Computed values

Task: estimate the r2SCAN+rVV10 result for a (010)-oriented AsGaSZn surface (Pmn21).
Answer: ionization energy 5.09 eV

Q: What does DFT-r2SCAN give for ordered MgGe0.5Si0.5P2 (I-4)?
A: The bulk elastic modulus is 75 GPa.

Q: What does r2SCAN+rVV10 give for Al4BaS7 (Pmn21)?
A: The elastic shear modulus is 23 GPa and the Young's modulus E is 57 GPa.

Task: estimate the DFT-r2SCAN result for ordered ZnSn0.5Si0.5As2 (I-4).
Answer: bulk elastic modulus 69 GPa